When a neutral S-on-Rh antisite in AgRhSnS4 (space group Imma) (28-atom cell) is calculated with r²SCAN, the mean outward shift of the defect site's first shell of neighbours is 0.138 Å and the largest shift of a host atom is 0.193 Å.
We ran HISS+SOC on the (010) surface of AgSbSe (space group Pnma) (10.7 Å film) (remark: doubtful: it includes the strain energy of another functional's geometry) and found that its surface energy is 0.45 J/m2.
We ran BEEF-vdW on substitutional Sb on the Bi site (site 1 of 2) in rhombohedral NaScBi₂O₆ (space group No. 146) (1 out of 8) and found that its substitution energy is -2.06 eV.
We ran mBEEF on B substituting for Si (site 1 of 4) in SnSi4C5 (space group P3m1) (1 in 16) (remark: doubtful: it includes the strain energy of another functional's geometry) and found that its substitution energy is 2.66 eV.
We ran r²SCAN on rhombohedral ZrTaCoNi₃ (space group No. 160) and found that its energy of formation is -0.23 eV/atom.
When substitutional Cd on the Ga site in tetragonal Sc₅Ru₄Ga (space group No. 123) (1 out of 4) is calculated with r²SCAN (remark: doubtful), the substitution energy is 0.69 eV.
When a tetragonal Mg₄Rh₃Cu(100) slab (space group No. 139) (film thickness 4.4 Å) is calculated with HISS, the work function is 3.90 eV.
When a trigonal Nb₄V₂Mo₃(101̄0) slab (space group No. 164) (film thickness 7.8 Å) is calculated with HISS, the density of states within about 0.2 eV of the Fermi level is 0.762 states/eV per atom.